DFT results

compound  symmetry  case  functional  remark  substitution energy E_sub [eV]
ordered In0.25Al0.75P0.75As0.25  P1  tin incorporated on the aluminum sublattice (site 2 of 3), substitution level 1/12  r2SCAN+D3(BJ)-ATM  doubtful: it includes the strain energy of another functional's geometry  2.28
SrAg4Zn  P3m1  yttrium incorporated on the strontium sublattice, substitution level 1/9  AM05  doubtful: it includes the strain energy of another functional's geometry  0.17
Cs4In2S5  P-1  barium incorporated on the cesium sublattice (3-fold site), substitution level 1/16  PBEsol+D3(BJ)  doubtful: it includes the strain energy of another functional's geometry  0.06
TaCo2Cu  Fm-3m  scandium incorporated on the tantalum sublattice, substitution level 1/8  MACE-MPA-0 (machine-learned potential)  -  0.15
NbVMo3  C2/c  tungsten incorporated on the molybdenum sublattice (next to 7 Mo, 6 Nb and 1 V), substitution level 1/18  SOGGA  doubtful: it includes the strain energy of another functional's geometry  0.00
Sb2Se2Te  R-3m  Pd substituting for Sb, 1 in 14  HSE06  doubtful: it includes the strain energy of another functional's geometry  0.42
Mg2B  P-3m1  gallium incorporated on the boron sublattice, substitution level 1/18  r2SCAN+SOC  doubtful: it includes the strain energy of another functional's geometry  1.93
MgMn2Pd5  C2/m  cadmium incorporated on the palladium sublattice (next to 2 Mg, 4 Mn and 6 Pd), substitution level 1/20  r2SCAN+rVV10  doubtful: it includes the strain energy of another functional's geometry  0.54
MAX-phase Ti2GaC  -  indium incorporated on the titanium sublattice, substitution level 1/16  MS1  doubtful: it includes the strain energy of another functional's geometry  3.42
chalcopyrite CuGaTe2  I-42d  Li substituting for Cu, 1 in 8  PET-MAD-S 1.6 (machine-learned potential)  -  -1.55
NbSn3S7Se  P3m1  gallium incorporated on the tin sublattice (site 3 of 3), substitution level 1/9  LDA  doubtful: it includes the strain energy of another functional's geometry  0.60
Ca3HfZr2N6  C2/m  Ge substituting for N (next to 3 Ca, 2 Hf and 1 Zr), 1 in 18  r2SCAN  -  6.33
copper(I) tetracyanoborate  P-43m  titanium incorporated on the copper sublattice, substitution level 1/4  HSE06  doubtful: it includes the strain energy of another functional's geometry  -0.41
LaZnSi  P6_3/mmc  lithium incorporated on the zinc sublattice, substitution level 1/12  PBEsol  -  0.64
CaC6  P6_3/mmc  zirconium incorporated on the calcium sublattice, substitution level 1/8  r2SCAN+SOC  doubtful  1.25
Nb5Se4  I4/m  gold incorporated on the niobium sublattice (12-fold site), substitution level 1/15  r2SCAN  -  1.07